First-principles data

## PtSSe/PtS<sub>2</sub> heterobilayer (top/bottom) in AbC/CaB stacking, upper layer S-Pt-Se bottom to top, registry given bottom first, anions in caps, strained to a shared lattice constant a
HSE06-D3(BJ) on r²SCAN+rVV10 geometries results
remark: not checked against measurements; sensitive to the layer spacing, which this method didn't relax
stacking energy relative to AbC AbC: 215.58 meV per unit cell

## a bilayer of ZrSSe (S-Zr-Se from the bottom) on ZrSe2 in AbC CaB stacking, sites lettered from the bottom, anions in capitals, strained to a common lattice
LDA results
remark: not checked against measurements; rough, as the gap is nearly or fully closed
stacking energy relative to AbC AbC: 77.35 meV per unit cell
perpendicular distance between facing atomic planes of neighbouring layers: 3.367 Å
electrostatic potential of the top vacuum region relative to the bottom one: -103.8 mV

## parallel bilayer of CdI2-type ZnBr2 on ZrSe2 in AbC CaB stacking, registry given bottom first, anions in caps, strained to a shared lattice constant a
optB86b-vdW results
remark: not checked against measurements; sensitive to the choice of valence shells
stacking energy relative to AbC AbC: 70.50 meV per unit cell
perpendicular distance between facing atomic planes of neighbouring layers: 3.716 Å

## a parallel bilayer of MgCl2 on SnS2 midway between AbC AbC and AbC BcA stacking, sites lettered from the bottom, anions in capitals, strained to a common lattice
rev-vdW-DF2 results
remark: not checked against measurements
stacking energy relative to AbC AbC: 11.98 meV per unit cell
perpendicular distance between facing atomic planes of neighbouring layers: 3.201 Å
electrostatic potential of the top vacuum region relative to the bottom one: 96.9 mV

## parallel bilayer of CdI2-type ZnCl2 on HfS2 in AbC CaB stacking, registry given bottom first, anions in caps, strained to a shared lattice constant a
r²SCAN+rVV10 results
remark: not checked against measurements
stacking energy relative to AbC AbC: 58.73 meV per unit cell
perpendicular distance between facing atomic planes of neighbouring layers: 3.636 Å
electrostatic potential of the top vacuum region relative to the bottom one: 80.7 mV

## parallel bilayer of CdI2-type PbBr2 with its upper layer shifted 5/12 of the cell's long diagonal from AbC CaB stacking, bottom-up stacking notation with anions in capitals, the AbC AbC registry lies at 1/3
r²SCAN+rVV10 results
remark: not checked against measurements
stacking energy relative to AbC AbC: 11.23 meV per unit cell
perpendicular distance between facing atomic planes of neighbouring layers: 3.094 Å

## SnSSe-on-HfSe<sub>2</sub> bilayer, AbC BcA stacked, with the SnSSe layer ordered Se-Sn-S upward, registry given bottom first, anions in caps, strained to a shared lattice constant a
HSE06-D3(BJ) on r²SCAN+rVV10 geometries results
remark: not checked against measurements; sensitive to the layer spacing, which this method didn't relax
stacking energy relative to AbC AbC: 21.64 meV per unit cell

## ZrSSe(Se-Zr-S)/HfSe<sub>2</sub>, halfway between AbC AbC and AbC BcA, ZrSSe on top and its atoms listed from the bottom, registry given bottom first, anions in caps, strained to a shared lattice constant a
rev-vdW-DF2 results
remark: not checked against measurements; sensitive to the choice of valence shells
stacking energy relative to AbC AbC: 32.78 meV per unit cell
perpendicular distance between facing atomic planes of neighbouring layers: 3.179 Å

## parallel bilayer of CdCl2 on SnSe2 with its upper layer shifted 7/12 of the cell's long diagonal from AbC CaB stacking, lateral sites named A, B, C from below, anions in upper case, cations in lower case, layers strained to a common in-plane lattice, AbC AbC at 1/3
r²SCAN+rVV10 results
remark: not checked against measurements
stacking energy relative to AbC AbC: 8.02 meV per unit cell
perpendicular distance between facing atomic planes of neighbouring layers: 3.207 Å
electrostatic potential of the top vacuum region relative to the bottom one: 52.1 mV

## parallel bilayer of CdCl2 on ZrSe2 with its upper layer shifted 1/6 of the cell's long diagonal from AbC CaB stacking, lateral sites named A, B, C from below, anions in upper case, cations in lower case, layers strained to a common in-plane lattice, AbC AbC at 1/3
r²SCAN+rVV10 results
remark: not checked against measurements
stacking energy relative to AbC AbC: 42.84 meV per unit cell
perpendicular distance between facing atomic planes of neighbouring layers: 3.449 Å
electrostatic potential of the top vacuum region relative to the bottom one: 76.0 mV

## PtSSe/ZrS<sub>2</sub> heterobilayer (top/bottom) in AbC/CaB stacking, upper layer Se-Pt-S bottom to top, registry given bottom first, anions in caps, strained to a shared lattice constant a
LDA results
remark: not checked against measurements
stacking energy relative to AbC AbC: 93.74 meV per unit cell
perpendicular distance between facing atomic planes of neighbouring layers: 3.471 Å
electrostatic potential of the top vacuum region relative to the bottom one: -435.3 mV